First-principles data

Within PET-OMAD-S (machine-learned potential), SnAgYTe3 (P2_1/m, #11) is found to have an atomic volume of 29 Å3/atom.